{"formula": "BH3 adsorbed on Mo(110) precovered with 4.5 N(CH3)2 per nm²", "case": "1.12 nm² cell", "xc": "optB88-vdW//rev-vdW-DF2", "remark": "the same calculation in rev-vdW-DF2 missed its lab check on clean surfaces; the layer rearranges into a higher form than its reference, and a lower one may exist", "Ead (negative = bound) [eV]": -2.21, "change in adsorption energy relative to the clean surface (positive = weaker binding) [eV]": 0.60}
{"formula": "Rh(hfac)(CO)2 adsorbed on Rh(111) precovered with 7.6 H per nm²", "case": "1.57 nm² cell, hfac: hexafluoroacetylacetonate", "xc": "RPBE//rev-vdW-DF2", "remark": "the same calculation in rev-vdW-DF2 missed its lab check on clean surfaces", "Ead (negative = bound) [eV]": 0.02, "change in adsorption energy relative to the clean surface (positive = weaker binding) [eV]": 0.42}
{"formula": "Ru(dmbd)(CO)3 adsorbed on Ru(10-15) precovered with 1.2 dmbd per nm²", "case": "1.69 nm² cell, dmbd: 2,3-dimethylbutadiene", "xc": "RPBE//rev-vdW-DF2", "remark": "the same calculation in rev-vdW-DF2 missed its lab check on clean surfaces; an adsorbed state may be short-lived", "Ead (negative = bound) [eV]": -0.90}